* Al5Co4Ti [P4/mmm]: OFR2 average DOS within approximately ±0.2 eV of the Fermi level 0.441 states/eV per atom
* Pt2PdPbO6 [Cmmm]: PBEsol atomic volume 12 Å³/atom
* TmRbSe2 [R-3m]: HSE06 maximum site-projected spin moment 1.955 μB
* Al2AgLiSe4 [I-4], at the lattice parameters of LiAgGa2Se4: PBEsol c33 60.37 GPa, c44 25.05 GPa, ν (Hill average) 0.330, vL (polycrystal) 4.090 km/s, transverse wave speed cT in a polycrystalline solid 2.061 km/s, elastic Debye temperature θD 239.8 K